| Crystal | Space group | Case | experiment | Functional | Remark | Result |
|---|---|---|---|---|---|---|
| K3FeO4 | I-42m | - | - | r2SCAN+U | - | density 2.64 g/cm³ |
| RbCuHgS2 | Cccm | - | - | r2SCAN+rVV10 | - | density 5.97 g/cm³; cohesive energy 2.95 eV/atom |
| Li3CoO2(O2)2 | R-3m | - | - | r2SCAN+U | - | formation energy -1.32 eV per atom |
| YCuGe | P6_3/mmc | - | - | r2SCAN | - | density 6.47 g/cm³; energy above competing phases 21 meV/atom; cohesive energy 4.71 eV/atom; states at Fermi level 0.39 per eV per atom |
| Li2Mn13Ge5 | R3m | - | - | PBE | - | largest atomic moment 2.95 μB; magnetisation 0.24 T; size of the spin polarisation at Fermi level 99 % |
| LaTiO2N | Ima2 | no spin | - | PBE | - | density 6.18 g/cm³; cohesive energy 6.90 eV/atom |
| KMgP | P2_13 | - | - | r2SCANh | - | calculated least direct gap 2.22 eV; density 1.90 g/cm³; energy above competing phases 172 meV/atom |
| MgPtO3 | R-3 | - | - | vdW-DF-cx | - | formation energy -1.49 eV per atom |
| RbCdAs | P6_3/mmc | - | - | r2SCAN+rVV10 | - | volume 31.4 Å³ per atom |
| Nd5GeSb3 | P6_3/mcm | - | - | r2SCAN | - | density 7.41 g/cm³; energy above competing phases 50 meV/atom; states at Fermi level 0.57 per eV per atom |
| Ba3MoO6 | R-3 | - | - | HSE06 | - | calculated least direct gap 3.75 eV; density 5.98 g/cm³; energy above competing phases 25 meV/atom |
| NaNiSe2 | R-3m | - | - | r2SCAN+rVV10 | - | largest atomic moment 0.89 μB; magnetisation 0.15 T; size of the spin polarisation at Fermi level 100 %; lead of parallel spins over the best other order 14 meV per magnetic atom |
| Cs2Co2O5 | Cm | - | - | r2SCAN+U | - | formation energy -1.21 eV per atom |
| ZrCuSiAs-type LaZnAsO | - | - | - | r2SCAN+rVV10 | - | density 6.54 g/cm³; energy above competing phases -135 meV/atom; cohesive energy 5.06 eV/atom |
| VMo2S4 | C2/m | - | - | r2SCAN | - | formation energy -0.98 eV per atom |
| CsTcBr3 | Pm-3m | - | - | r2SCAN+rVV10 | - | formation energy -0.99 eV per atom |
| Li2BaAs2 | I4/mmm | - | - | r2SCAN | - | volume 22.1 Å³ per atom |
| CsRbMgBr2Cl2 | Pnma | - | - | r2SCAN | - | formation energy -2.08 eV per atom |
| Na2CuAlP2 | P-4m2 | - | - | r2SCAN+rVV10 | - | calculated least direct gap 1.14 eV |
| BiOF | F-43m | - | - | HSE06 | - | formation energy -1.50 eV per atom |
| NiCuAl3 | P3m1 | - | - | PBEsol | - | calculated band gap 0.00 eV |
| RbCo4O8 | P-1 | - | - | r2SCAN | the magnetic order is undecided | net magnetic moment 0.01 μB per atom |
| ZnSe | - | - | band gap 2.7 eV (bulk) | HSE06 | - | calculated least direct gap 2.42 eV |
| CeVO4 | P3_121 | - | - | r2SCAN | - | net magnetic moment 0.17 μB per atom |